Compound	Space group	System	Functional	Remark	Mean electron effective mass [electron masses]
triclinic C4H8N2O2Se	P-1, No. 2	-1.5% [010] uniaxial strain	DFT-LDA	doubtful	3.54
triclinic Sr4As2ClBr	P-1, No. 2	P-1 ordering	DFT (PBEsol)	doubtful: it relaxed to a cell whose proportions differ from the given one's by over 8%	0.41
monoclinic Cu2ZrS3	P2_1/m, No. 11	-	r²SCAN+D3(BJ)	-	0.77
trigonal LaYCu2O4	P-3m1, No. 164	-	GAM	-	1.01
rhombohedral Cu2TeBr6	R-3, No. 148	-	r²SCAN+D3(BJ)	-	0.62
orthorhombic TiSSe	I2_12_12_1, No. 24	-	GFN1-xTB (tight binding)	doubtful: it relaxed to a cell whose proportions differ from the given one's by over 8%	2.89
rhombohedral Ca2NCl	R-3m, No. 166	[1-100]–[11-20] shear strain: +4.5%	TPSS	doubtful	0.58
triclinic C18H8B2N4O4	P-1, No. 2	1 GPa	DFT-LDA	doubtful	2.22
AgAuB2S4	I-4	-	vdW-DF-cx	-	0.38
orthorhombic Ta2MoO8	Cmm2, No. 35	5 GPa	optB88-vdW	-	0.60
rhombohedral PbZnSSe	R3m, No. 160	-	r²SCAN+rVV10	-	0.69
rhombohedral TiSi4C5	R3m, No. 160	+2% [1-100] uniaxial strain	r2SCAN meta-GGA	-	0.50
monoclinic BeCuGaSe3	Cc, No. 9	biaxial ε∥ = -1%, (001) plane	GLLB-SC	-	0.16
orthorhombic PF3	Ama2, No. 40	4 GPa	rev-vdW-DF2	doubtful	2.24
Ba4AgGaO6	Cmcm	at 20 GPa	r2SCAN meta-GGA	-	0.64
tetragonal Hf2RuPdP2	P-4m2, No. 115	-	DFT (PBEsol)	-	0.50
orthorhombic Cd2Zn2SeTe3	Fmm2, No. 42	-	DFT (PBEsol)	-	0.07
COSe	R3m	+4.5% biaxial strain in the (10-10) plane	GLLB-SC	doubtful	3.90
CuBiW2O8	P1	at 5 GPa	DFT (PBEsol)	doubtful	1.39
cubic AgTaO3	-	with the lattice vectors of KTaO3	DFT-LDA	-	0.33
monoclinic In5AlP6	Pm, No. 6	-	r2SCAN meta-GGA	-	0.11
Na2In2S3Te	C2	on the lattice of Ag2In2S3Te	HSE06 hybrid DFT	-	0.27
monoclinic Sb2OS2	C2/m, No. 12	-	rev-vdW-DF2	doubtful	0.37
triclinic C10H6S2	P-1, No. 2	0.5 GPa	r²SCAN+D3(BJ)-ATM	-	1.40
tetragonal NaClF	I4/mmm, No. 139	biaxial ε∥ = +1.6%, (110) plane	mBEEF	-	1.23
monoclinic CH7N7O4	Pc, No. 7	biaxial ε∥ = +2.4%, (001) plane	r²SCAN+D4	doubtful	8.07
orthorhombic Li2ZnGeS4	Ama2, No. 40	-	BEEF-vdW	-	0.33
rhombohedral Li3SbS3	R-3, No. 148	biaxial ε∥ = -1%, (0001) plane	r2SCAN meta-GGA	-	0.80
C3H12AlN	R3m	-	HSE06+D3(BJ)	-	1.68
CdZrSi2O7	C2	-1.5% uniaxial strain along [100]	HSE06 hybrid DFT	-	0.55
triclinic C6H10Cl4N4Pt	P-1, No. 2	1.5 GPa	r²SCAN+rVV10	-	2.64
hexagonal BaCaNH	P6_3mc, No. 186	+2.4% [0001] uniaxial strain	TASK	-	2.89